{"compound": "Ti2FeCo2Sb3", "space_group": "P3m1", "method": "DFT-r2SCAN", "density ρ [g cm⁻³]": 7.38, "energy relative to competing phases [meV/atom]": 151, "cohesive energy [eV per atom]": 4.23}
{"compound": "monoclinic AgCoSe2O6", "space_group": "No. 14", "method": "r²SCAN+U", "density ρ [g cm⁻³]": 5.57, "energy relative to competing phases [meV/atom]": 25}
{"compound": "μ-Ni7Ta6", "method": "DFT-r2SCAN", "density ρ [g cm⁻³]": 14.02, "cohesive energy [eV per atom]": 6.44, "DOS at the Fermi level [per eV per atom]": 0.771}
{"compound": "Ge", "method": "DFT-r2SCAN", "density ρ [g cm⁻³]": 5.28, "energy relative to competing phases [meV/atom]": 1, "cohesive energy [eV per atom]": 3.88, "lab value": "density = 5.33 g/cm³ (cubic, 298 K), cohesive energy = 3.9 eV per atom (approximate value)"}
{"compound": "orthorhombic Cu4NiP2", "space_group": "No. 63", "method": "r²SCAN+rVV10", "density ρ [g cm⁻³]": 7.04, "energy relative to competing phases [meV/atom]": 47, "cohesive energy [eV per atom]": 4.22, "DOS at the Fermi level [per eV per atom]": 0.41}
{"compound": "monoclinic Nb3Ti2C", "space_group": "No. 5", "method": "DFT-r2SCAN", "density ρ [g cm⁻³]": 6.88, "energy relative to competing phases [meV/atom]": 33, "cohesive energy [eV per atom]": 6.39, "DOS at the Fermi level [per eV per atom]": 0.93}
{"compound": "rhombohedral Cr3HfScAs5", "space_group": "No. 160", "method": "DFT-r2SCAN", "density ρ [g cm⁻³]": 6.91, "energy relative to competing phases [meV/atom]": 6, "cohesive energy [eV per atom]": 4.31, "DOS at the Fermi level [per eV per atom]": 0.26}
{"compound": "orthorhombic Mo3O5", "space_group": "No. 47", "method": "r²SCAN+U", "density ρ [g cm⁻³]": 6.37, "energy relative to competing phases [meV/atom]": 322, "DOS at the Fermi level [per eV per atom]": 0.17}